First-principles data

## ordered Cd<sub>0.8</sub>Hg<sub>0.2</sub>S<sub>0.8</sub>Te<sub>0.2</sub> (space group Imm2)
PET-OMat-S+D3(BJ) (machine-learned potential) results
average volume per atom: 27.1 Å³ per atom

## Li<sub>2</sub>SiSe<sub>2</sub>S (space group Cmc2<sub>1</sub>)
HSE results
average volume per atom: 21.7 Å³ per atom

## SrCa<sub>2</sub>P<sub>2</sub> (space group P-3m1)
PET-MAD-S 1.6 (machine-learned potential) results
average volume per atom: 28.6 Å³ per atom

## Fe<sub>5</sub>Co<sub>4</sub>Ni (space group P4/m)
GGA-PBEsol results
average volume per atom: 11.0 Å³ per atom

## Ca<sub>2</sub>LaFe<sub>3</sub>O<sub>9</sub> (space group P-3m1)
SevenNet-l3i5 (machine-learned potential) results
average volume per atom: 11.6 Å³ per atom

## MnVSb<sub>2</sub>O<sub>8</sub> (space group Cmmm)
SevenNet-l3i5 (machine-learned potential) results
average volume per atom: 11.7 Å³ per atom

## Cu<sub>2</sub>AgTaSSe<sub>3</sub> (space group Cm)
GGA-PBEsol results
average volume per atom: 23.4 Å³ per atom

## Zn<sub>2</sub>NI (space group Pnma)
HSE results
average volume per atom: 20.1 Å³ per atom